{"compound": "Al3 Hf2 Ir1", "space_group": "P6₃/mmc", "system": "(202̄1) surface plane", "method": "PBEsol", "surface energy [J/m²]": 1.9}
{"compound": "Ga1 Pt1 Ta1", "space_group": "Cmcm", "method": "r2SCAN", "volume [Å³/atom]": 16}
{"compound": "Cl2 Cs2 F2 Ge1", "space_group": "Pnma", "method": "r2SCAN+rVV10", "density [g/cm3]": 3.59, "E_hull (compound itself excluded from the hull) [meV per atom]": 55, "crystal binding energy relative to isolated atoms [eV atom⁻¹]": 3.74}
{"compound": "In1 S2 Ti1", "space_group": "P6₃/mmc", "method": "r2SCAN", "formation energy per atom [eV atom⁻¹]": -1.2}
{"compound": "V2P2O7", "space_group": "C2/m", "method": "r2SCAN+U", "formation energy per atom [eV atom⁻¹]": -2.5}
{"compound": "half-Heusler TiPtSn", "space_group": "F4̄3m", "method": "r2SCAN", "magnetization M [μ_B/atom]": 0.0}
{"compound": "B6 Co1 Mg2", "space_group": "Pmma", "system": "spin-orbit: if heavy", "method": "linear response in r2SCAN", "electron-phonon coupling strength from r²SCAN with any correction for spin-orbit interaction": 0.26}
{"compound": "Al4 Ge3 Os8 Si6", "space_group": "Cc", "method": "r2SCAN", "shear modulus [GPa]": 119, "E [GPa]": 302}
{"compound": "N8 Nb7", "space_group": "Fm3̄m", "method": "r2SCAN", "volume [Å³/atom]": 11}
{"compound": "MnAu3", "space_group": "Pm-3m", "method": "r2SCAN", "formation energy per atom [eV atom⁻¹]": -0.2}
{"compound": "C1 Mg8 N4 O7 Ta1 Ti3", "space_group": "P6₃mc", "method": "r2SCAN", "magnetization M [μ_B/atom]": 0.0}
{"compound": "As1 O6 Sb1 Tl1", "space_group": "P312", "method": "r2SCAN+rVV10", "volume [Å³/atom]": 13}